At the LDA level, Ag3SiF7 (Cm) (remark: doubtful) shows a directional harmonic mean hole mass ⟨1/mh*⟩⁻¹ of 2.919 m_e. According to PBEsol, Be2Si2P3Sb (C2) has a directional harmonic mean hole mass ⟨1/mh*⟩⁻¹ of 0.291 m_e, a Voigt–Reuss–Hill shear modulus of 61.22 GPa, a Young's modulus (Voigt–Reuss–Hill average) of 148.7 GPa, an isotropic Poisson ratio (VRH) of 0.214 and a longitudinal sound velocity vl (polycrystalline) of 7.134 km/s. At the MS-PBEl level, KRbAsOF5 (Imm2) (remark: doubtful) shows a directional harmonic mean hole mass ⟨1/mh*⟩⁻¹ of 4.859 m_e. At the PBEsol level, zinc molybdenum oxide (C2/c) shows a directional harmonic mean hole mass ⟨1/mh*⟩⁻¹ of 1.741 m_e. At the mTASK level, PtTeO3 (P21/m) shows a directional harmonic mean hole mass ⟨1/mh*⟩⁻¹ of 1.872 m_e. According to AM05, AgZn2InS4 (I-42m) has a directional harmonic mean hole mass ⟨1/mh*⟩⁻¹ of 0.331 m_e. At the r2SCAN level, PNbO4 (Cmcm) shows a directional harmonic mean hole mass ⟨1/mh*⟩⁻¹ of 1.718 m_e. According to AM05, HfPdGe (F-43m) has a directional harmonic mean hole mass ⟨1/mh*⟩⁻¹ of 0.449 m_e, a Voigt–Reuss–Hill shear modulus of 61.00 GPa, a Young's modulus (Voigt–Reuss–Hill average) of 161.3 GPa, an elastic modulus C11 of 204.0 GPa and an elastic modulus C12 of 124.4 GPa. According to MGGAC, lead niobate (C2/m) (remark: doubtful) has a directional harmonic mean hole mass ⟨1/mh*⟩⁻¹ of 0.749 m_e. According to LDA, K6Au2IBr3 (C2) has a directional harmonic mean hole mass ⟨1/mh*⟩⁻¹ of 3.506 m_e. According to LDA, SrAgSeCl (P4/nmm) has a directional harmonic mean hole mass ⟨1/mh*⟩⁻¹ of 0.555 m_e. According to r2SCAN, SrCaHf2O6 (Imm2) has a directional harmonic mean hole mass ⟨1/mh*⟩⁻¹ of 0.820 m_e. At the EV93 level, Y3NO3 (R-3m) shows a directional harmonic mean hole mass ⟨1/mh*⟩⁻¹ of 1.075 m_e. According to HSE06, CdIn4Sb4Se (R3m) (remark: doubtful: the gap is so narrow that the bands may be inverted) has a directional harmonic mean hole mass ⟨1/mh*⟩⁻¹ of 0.057 m_e. According to vdW-DF3-opt2, SnGe2SiO8 (P2/m) has a directional harmonic mean hole mass ⟨1/mh*⟩⁻¹ of 1.474 m_e. At the r2SCAN+D3(BJ) level, MgZn3Se3Te (Amm2) shows a directional harmonic mean hole mass ⟨1/mh*⟩⁻¹ of 0.293 m_e. According to PBEsol, Al3GaN4 (P-4m2) (remark: doubtful) has a directional harmonic mean hole mass ⟨1/mh*⟩⁻¹ of 0.641 m_e. At the r2SCAN+D4 level, K2CaBr4 (C2/m) (remark: doubtful) shows a directional harmonic mean hole mass ⟨1/mh*⟩⁻¹ of 1.439 m_e. At the r2SCAN level, lithium aluminum disulfide (I-42d) shows a directional harmonic mean hole mass ⟨1/mh*⟩⁻¹ of 0.757 m_e. According to PBEsol+D3(BJ), MgZnCd2TeSe3 (Cm) has a directional harmonic mean hole mass ⟨1/mh*⟩⁻¹ of 0.237 m_e. At the HLE16 level, MgCdSi2As4 (I-4) shows a directional harmonic mean hole mass ⟨1/mh*⟩⁻¹ of 0.262 m_e. According to LDA, Li2MgGeS2Se2 (C2) (remark: doubtful) has a directional harmonic mean hole mass ⟨1/mh*⟩⁻¹ of 0.681 m_e. According to r2SCAN-L, magnesium orthogermanate (P-3m1) has a directional harmonic mean hole mass ⟨1/mh*⟩⁻¹ of 5.346 m_e. According to r2SCAN+rVV10, GeSi13 (R3m) has a directional harmonic mean hole mass ⟨1/mh*⟩⁻¹ of 0.217 m_e. According to PBEsol+D3(BJ), Mg3CdSTe3 (R3m) (remark: doubtful) has a directional harmonic mean hole mass ⟨1/mh*⟩⁻¹ of 0.381 m_e. According to rMS-RPBEl, Al2SeSCl2 (P-1) has a directional harmonic mean hole mass ⟨1/mh*⟩⁻¹ of 1.915 m_e. According to r2SCAN, ScSbF6 (C2/m) (remark: doubtful) has a directional harmonic mean hole mass ⟨1/mh*⟩⁻¹ of 0.944 m_e. According to PBEsol, Ba4N2FBr (R-3m) has a directional harmonic mean hole mass ⟨1/mh*⟩⁻¹ of 2.357 m_e, a Voigt–Reuss–Hill shear modulus of 21.52 GPa, a Young's modulus (Voigt–Reuss–Hill average) of 56.14 GPa, an elastic modulus C11 of 78.58 GPa and an elastic modulus C12 of 32.79 GPa. At the PBEsol level, Ga3BP4 (P-4m2) shows a directional harmonic mean hole mass ⟨1/mh*⟩⁻¹ of 0.231 m_e, a Voigt–Reuss–Hill shear modulus of 63.12 GPa, a Young's modulus (Voigt–Reuss–Hill average) of 156.3 GPa, an elastic modulus C11 of 188.8 GPa and an elastic modulus C12 of 36.84 GPa. According to v2-sregTM, NaAgF6 (R-3) (remark: doubtful) has a directional harmonic mean hole mass ⟨1/mh*⟩⁻¹ of 3.927 m_e. According to AK13, KInSi2O6 (C2/c) (remark: doubtful) has a directional harmonic mean hole mass ⟨1/mh*⟩⁻¹ of 4.051 m_e. At the PBEsol level, Ba3SrZn4O8 (Pm) (remark: doubtful) shows a directional harmonic mean hole mass ⟨1/mh*⟩⁻¹ of 1.549 m_e.